First-principles data

* Ti$_{3}$MoC$_{4}$ in R$\bar{3}$m, (11$\bar{2}$0) slab, thickness t = 7.6 Å: GGA-PBEsol surface energy 3.60 J/m2
* CaLaPt$_{4}$In$_{2}$ in P$\bar{6}$m2, (11$\bar{2}$0) slab, thickness t = 11.5 Å: HISS (remark: doubtful: it includes the strain energy of another functional's geometry) surface energy 1.11 J/m2
* Pb5S2Se3 in Immm, (001) surface, 10.6 Å film: PET-OMat-S (machine-learned potential) surface energy 0.47 J/m2
* ordered HfSb$_{0.25}$As$_{0.25}$P$_{0.5}$ in P$\bar{6}$m2, (11$\bar{2}$0) slab, thickness t = 7.4 Å: HSE06 hybrid DFT (remark: doubtful: it includes the strain energy of another functional's geometry) surface energy 1.72 J/m2
* Cs$_{2}$TeCl$_{4}$I$_{2}$ in I4/mmm, (101) slab, thickness t = 12.5 Å: GGA-PBEsol surface energy 0.05 J/m2
* PtPd3Te8 in P-3m1, (10-10) surface, 10.5 Å film: PET-OMat-S (machine-learned potential) surface energy 0.35 J/m2
* Mg2PtPd3 in Cmmm, (010) surface, 12.1 Å film: r2SCAN+SOC surface energy 1.44 J/m2
* Sc2CuGe2 in C2/m, (010) surface, 8.1 Å film: vdW-DF3-opt1 (remark: doubtful: it includes the strain energy of another functional's geometry) surface energy 1.80 J/m2